DFT results

When MoPt2 [#71] (-0.5% strain applied along the [100] axis) is calculated with HSE06, the density of states within about 0.2 eV of the Fermi level is 0.482 states/eV per atom, the mean Fermi velocity is 6.558 10⁵ m/s, the energy relative to the unstrained cell is 0.491 meV/atom and the uniaxial stress, positive in tension is -2.062 GPa.

When ZrMoS2Te2 [#156] is calculated with SCAN+rVV10, the density of states within about 0.2 eV of the Fermi level is 0.338 states/eV per atom.

When ordered SnS0.5Se0.5Te [#160] is calculated with LDA, the density of states within about 0.2 eV of the Fermi level is 0.703 states/eV per atom.

When MgLaCu2Al [I-4m2] is calculated with PBEsol, the density of states within about 0.2 eV of the Fermi level is 0.821 states/eV per atom.

When Ta3Au2 [#139] is calculated with PBEsol, the density of states within about 0.2 eV of the Fermi level is 0.600 states/eV per atom, the shear modulus (Hill average) is 77.85 GPa, the Young's modulus (Hill average) is 208.5 GPa, the elastic constant C11 is 276.6 GPa, the elastic constant C12 is 208.0 GPa and the elastic constant C13 is 166.2 GPa.

When HfNb2TaN4 [#156] is calculated with WC, the density of states within about 0.2 eV of the Fermi level is 0.188 states/eV per atom.

We ran optB88-vdW on NbVW2 [#123] and found that its density of states within about 0.2 eV of the Fermi level is 0.691 states/eV per atom and its mean Fermi velocity is 6.324 10⁵ m/s.

We ran LDA on CaLa2In [#123] and found that its density of states within about 0.2 eV of the Fermi level is 1.411 states/eV per atom and its mean Fermi velocity is 2.545 10⁵ m/s.

When NbNi6Sn [P4/mmm] is calculated with PBEsol, the density of states within about 0.2 eV of the Fermi level is 0.603 states/eV per atom, the shear modulus (Hill average) is 91.88 GPa, the Young's modulus (Hill average) is 240.2 GPa, the elastic constant C11 is 304.0 GPa, the elastic constant C12 is 160.1 GPa and the elastic constant C13 is 163.5 GPa.

We ran r²SCAN on CdPt5As [#123] (at the lattice parameters of CdPt5P) and found that its density of states within about 0.2 eV of the Fermi level is 0.403 states/eV per atom.

We ran vdW-DF-C09 on SrN2 [#139] and found that its density of states within about 0.2 eV of the Fermi level is 0.511 states/eV per atom, its mean Fermi velocity is 5.173 10⁵ m/s, its Drude plasma energy (mean over directions) is 5.145 eV, its Drude plasma energy (in the basal plane) is 4.300 eV, its Drude plasma energy (along c) is 6.514 eV and its resistivity times mean free path, ρλ (mean over directions) is 10.67 10⁻¹⁶ Ω m².

When MgAg4Zn2Ga [#123] is calculated with HSE06 (remark: doubtful: it relaxed to a cell whose proportions differ from the given one's by over 8%), the density of states within about 0.2 eV of the Fermi level is 0.213 states/eV per atom.

When ScTiN [#156] (at the lattice parameters of ScZrN) is calculated with PBEsol, the density of states within about 0.2 eV of the Fermi level is 0.837 states/eV per atom, the mean Fermi velocity is 2.280 10⁵ m/s, the Drude plasma energy (mean over directions) is 2.910 eV, the Drude plasma energy (in the basal plane) is 3.057 eV, the Drude plasma energy (along c) is 2.592 eV and the resistivity times mean free path, ρλ (mean over directions) is 16.61 10⁻¹⁶ Ω m².

When Ta3W [Cmcm] is calculated with PBEsol, the density of states within about 0.2 eV of the Fermi level is 0.999 states/eV per atom.

When GdIr3Pt2 [#191] is calculated with r²SCAN, the density of states within about 0.2 eV of the Fermi level is 0.774 states/eV per atom, the spin polarisation near the Fermi level is 2.20 %, the shear modulus (Hill average) is 102.1 GPa, the Young's modulus (Hill average) is 268.0 GPa, the elastic constant C11 is 350.5 GPa and the elastic constant C12 is 183.1 GPa.

When ScZrMn4 [#216] is calculated with rev-vdW-DF2+SOC, the density of states within about 0.2 eV of the Fermi level is 1.239 states/eV per atom, the largest spin moment on one atom is 0.526 μB and the largest orbital moment on one atom, in size is 0.011 μB.